DFT results

HSE06 predicts that BeMgSi2P4 in I-4, No. 82 (remark: doubtful: it includes the strain energy of another functional's geometry) has an enthalpy of formation of -0.42 eV/atom.

PBEsol gives intermetallic CaPd2Sn in R-3m, No. 166 a Debye temperature (elastic) of 243.1 K.

r2SCAN predicts that TlK2AsCl6 in R3, No. 146 has a harmonic average of the effective mass of holes over crystal directions of 0.370 m0.

r2SCAN gives intermetallic MgSc2Rh in P4mm, No. 99 (6 GPa) a frequency of the lowest Γ-point optical mode (negative values denote imaginary frequencies) of 144.2 cm^-1.